| Formula | Space group | Theory | Remark | Ratio of bulk modulus to shear modulus | Longitudinal acoustic velocity [km/s] | Transverse speed of sound [km/s] | Average speed of sound [km/s] | Debye temperature [K] | Minimum lattice thermal conductivity [W m⁻¹ K⁻¹] |
|---|---|---|---|---|---|---|---|---|---|
| SrAg4Bi | F-43m | DFT-r2SCAN | metallic, and in good metals electrons carry most of the heat | 2.91 | 3.28 | 1.59 | 1.79 | 189 | 0.45 |
| α-AgSO4 | C2/c | DFT-r2SCAN | - | 1.69 | 3.83 | 2.20 | 2.45 | 309 | 0.82 |
| Al$_4$ScY$_3$ | P4/mmm | DFT-r2SCAN | metallic, and in good metals electrons carry most of the heat | 1.67 | 5.64 | 3.26 | 3.62 | 382 | 0.85 |
| CaLaSb4 | Cmmm | r2SCAN+rVV10 | metallic, and in good metals electrons carry most of the heat | 2.29 | 3.83 | 2.01 | 2.25 | 209 | 0.43 |